DFT results

Crystal & Functional & Remark & Zero-point vibrational correction to the crossing barrier from the adsorbed minimum [eV] \\
\hline
one S atom on free-standing pristine graphene & r2SCAN+rVV10 & bonds of the sheet break open; the atom probably desorbs more easily than it passes & 0.03 \\